Computed values

compound & symmetry & system & functional & remark & result \\
\hline
K8BC7 & No. 21 & close dopant pair & HSE06 & - & shortest distance between the two B atoms 1.553 Å \\
trigonal silver fulminate (AgNCO) & - & arsenic dopant on a carbon site, 1/6 substitution & r²SCAN & - & net spin moment of the cell 1 μB; largest spin moment on one atom 0.370 μB \\
beryllium telluride & No. 216 & platinum dopant on a beryllium site, 1/16 substitution & PET-OMat-S (machine-learned potential) & - & substitution energy 1.68 eV \\
potassium gallium hydride K3GaH6 & No. 225 & - & PET-OMAD-S (machine-learned potential) & - & volume 15.2 Å³/atom \\
GaAlPSb & Cm & (010) surface, 10.2 Å film & HSE06 & - & surface energy 0.54 J/m2 \\
MgSc2Au4In intermetallic & No. 166 & (11-20) surface plane, t_film = 9.4 Å & AM05 & - & work function 3.70 eV \\
RuPtNiAl3 & P4mm & - & r²SCAN & - & density of states within about 0.2 eV of the Fermi level 0.272 states/eV per atom \\
Ru4Rh3Co5 intermetallic & No. 156 & platinum dopant on a cobalt site (site 5 of 5), Pt doping level: 20% & PBEsol & - & density of states within about 0.4 eV of the Fermi level 1.170 states/eV per atom; spin polarisation near the Fermi level 0.68 %; net spin moment of the cell 5.838 μB; largest spin moment on one atom 1.740 μB \\
calcium bismuth antimonide Ca3Bi2Sb & No. 193 & (10-10) surface plane, t_film = 14.3 Å & PBEsol & doubtful & work function 3.80 eV \\
lanthanum copper nickel germanide LaCuNiGe2 & No. 67 & aluminum dopant on a germanium site (5-fold site), 1/12 substitution & LDA & - & density of states within about 0.4 eV of the Fermi level 0.466 states/eV per atom \\
titanium aluminum phosphide Ti6Al2P & No. 189 & neutral aluminum-on-titanium antisite defect (14-fold site), 54-atom supercell & LDA & - & density of states within about 0.4 eV of the Fermi level 0.951 states/eV per atom \\
tungsten titanium molybdenum carbide WTi3Mo2C6 & No. 12 & (1 0 0) surface plane, t_film = 9.2 Å & r²SCAN & - & mean distance to the nearest neighbour 2.076 Å; distance between the film's outermost nuclei 7.705 Å; shortest distance between two atoms 2.008 Å \\
SnGe3Si & Cm & Ga substituting for Ge (site 4 of 6), 1 in 18 & r²SCAN & - & lattice constant a 13.61 Å; lattice constant b 4.088 Å; lattice constant c 10.05 Å; mean distance from the doped site to its 4 nearest neighbours 2.458 Å; change in volume per atom -0.048 % \\
Y6Ge2SbSe3 & No. 2 & - & r²SCAN & - & density of states within about 0.4 eV of the Fermi level 0.201 states/eV per atom \\
nickel perrhenate & No. 164 & neutral oxygen vacancy (1-fold site), 33-atom supercell & DD-r2SCANH & - & calculated widest gap near the Fermi level 4.399 eV; calculated gap between filled and empty levels 4.399 eV; net spin moment of the cell 6 μB; largest spin moment on one atom 1.789 μB \\
lutetium scandium thallium selenide LuScTl2Se4 & No. 10 & - & r²SCAN & - & lattice constant a 6.971 Å; lattice constant b 4.027 Å; lattice constant c 8.077 Å; density 7.223 g/cm³; mean distance to the nearest neighbour 2.895 Å; mean distance from Lu to its 6 nearest neighbours 2.809 Å \\